r2SCAN run on SrNiO₃ (strontium nickelate) (P6₃mc), (101̄0) face, 9.3-Å-thick slab finished: conduction band minimum below the vacuum level = 2.8 eV
r2SCAN run on (001) La₂GaTe surface (Cmcm), 8.7-Å-thick slab finished: surface formation energy = 0.9 J/m²
r2SCAN run on Sc3Ru3BP2 (P-62m), (10-10) surface, 16.9 Å film finished: surface formation energy = 2.2 J/m²
PBEsol run on Sc5Hf3N8 (R-3m), F substituting for N (next to 2 Hf and 4 Sc), 1 in 16 finished: substitution energy E_sub = 0.1 eV
r2SCAN run on Ca2Ni (Pnma), (010) surface, 9.9 Å film finished: electronic density of states near the Fermi level (within about 0.2 eV) = 0.844 states/eV per atom
PBEsol run on BaNbP₂O₈ (C2/m), S_{O} center (site 2 of 3), 1 in every 24 substituted finished: substitution energy E_sub = 2.8 eV
HSE06 run on SrTiO3 (P21/m), (010) surface, 7.7 Å film finished: calculated lowest direct bandgap = 5.296 eV; vs measured: bulk SrTiO3 (cubic perovskite, Pm-3m): smallest direct gap 3.75 eV (Γ-Γ)
r2SCAN run on Ag6Cu (R-3), neutral N interstitial, 28-atom cell, Cu-rich finished: formation energy = 2.7 eV
r2SCAN run on TaW₃S₇Se (Cm), Sb_{S} center (site 2 of 7), 1 in every 14 substituted finished: electronic density of states near the Fermi level (within about 0.4 eV) = 0.385 states/eV per atom
HISS run on FeCo₂Pt, (100)-oriented slab, thickness ≈ 7 Å finished: calculated band gap = 0.0 eV
WC run on In2TeS4 (I4/m), (100) surface, 7.3 Å film finished: calculated lowest direct bandgap = 1.821 eV
r2SCAN+D3(BJ) run on ZrSnS₃Se (Cm), freestanding sheet, 1L finished: cleavage energy = 0.3 J/m²
HSE06 run on (100) Mo₂As₃ surface (P2₁/m), 12.0-Å-thick slab finished: workfunction = 5.2 eV
HSE06 run on Sr3SbO6 (R-3), Ta substituting for Sr (site 1 of 2), 1 in 12 finished: electronic density of states near the Fermi level (within about 0.4 eV) = 0.293 states/eV per atom
r2SCAN run on (100) Ba₂Sc₂Sb₂P surface (I4/mmm), 7.4-Å-thick slab finished: surface formation energy = 0.7 J/m²
r2SCAN run on CsKCd2Sb2 (P-3m1) finished: lattice constant a = 4.851 Å, unit-cell edge length c = 11.08 Å
r2SCAN+rVV10 run on Mg₇ScRh₂Ag₆ (I4mm) finished: average volume per atom = 17 A^3/atom
LDA run on Hf3Pt2NiAl3 (P-62m), (10-10) surface, 6.1 Å film (remark: doubtful: it includes the strain energy of another functional's geometry) finished: surface formation energy = 2.6 J/m²
HSE06 run on (0001) Pd₂Ag₇ surface (P3̄1m), 20.8-Å-thick slab (remark: doubtful) finished: workfunction = 4.3 eV
LDA run on Hf4ZrSTe9 (Cm), sheet, 1 layer finished: workfunction = 5.0 eV
PBEsol run on (112̄0) RuCoCu₂Al₆ surface (P3m1), 6.1-Å-thick slab finished: surface formation energy = 1.7 J/m²
MS0 run on Mn₄Fe₄Co (I4/mmm) finished: net magnetization = 1.6 μB per atom
PBEsol run on Mg₂Si (magnesium silicide) (Fm3̄m), Ir_{Mg} center, 1 in every 32 substituted (remark: doubtful: the moment doesn't fit the electron count, so bands are partly filled on this k-mesh) finished: calculated energy gap between occupied and unoccupied states = 0.000 eV
r2SCAN run on GaIn₃Sb₂PAs (Pm) finished: calculated band gap = 0.0 eV
HSE06 run on InGaAl₄Sb₆ (P1), Sb_{Al}⁰ center (site 2 of 4), 24-atom simulation cell, with respect to the elemental phases (remark: doubtful: it includes the strain energy of another functional's geometry) finished: formation energy = 2.1 eV
HISS run on (100) TaMoO₄ surface (Cmmm), 10.4-Å-thick slab finished: electronic density of states near the Fermi level (within about 0.2 eV) = 0.271 states/eV per atom
BEEF-vdW run on ceria (cerium dioxide) (Fm3̄m), Pr_{Ce} center, 1 in every 16 substituted finished: substitution energy E_sub = 1.0 eV
PBEsol run on CdZn2S3 (Cm), In substituting for Cd (site 2 of 2), 1 in 6 finished: substitution energy E_sub = 1.2 eV
r2SCAN+rVV10 run on BaYAgS₂Se (Cmcm) finished: calculated widest band gap in the vicinity of the Fermi level = 1.798 eV, calculated energy gap between occupied and unoccupied states = 1.798 eV
HSE06 run on PdPS (palladium phosphide sulfide) (P2₁3) finished: electronic density of states near the Fermi level (within about 0.4 eV) = 0.351 states/eV per atom
TM run on V (vanadium) (Fd3̄m), (001) face, 4.6-Å-thick slab finished: workfunction = 3.8 eV; vs measured: V (Im-3m): work function 4.4 eV
r2SCAN+SOC run on (001) La₂IrRhB₂N₂ surface (P4̄m2), 22.5-Å-thick slab (remark: doubtful: it includes the strain energy of another functional's geometry) finished: surface formation energy = 1.0 J/m²